{"formula": "Ni segregant at the Σ3 (112)[1-10] STGB in bcc Mo", "case": "0.73 nm² per solute atom", "xc": "r²SCAN", "remark": "not checked against measurements", "E_seg^FS (substitutional site in bulk Mo → most stable site on either fracture surface, negative = bound) [eV]": -1.06}